DFT results

PBEsol+DMFT gives aluminum incorporated on the iron sublattice (8-fold site) in Fe5Ge3 (P63/mcm) (substitution level 1/20) a largest lasting moment of a d shell in the paramagnet of 1.815 μB and a largest instantaneous moment of a d shell of 2.350 μB. PBEsol+DMFT predicts that a (10-10)-oriented surface of Ga3RhSc3Si2 (P-62m) (t_film = 5.7 Å) has a largest lasting moment of a d shell in the paramagnet of 0.040 μB, a largest instantaneous moment of a d shell of 1.189 μB and a mass enhancement of the quasiparticles of 1.013.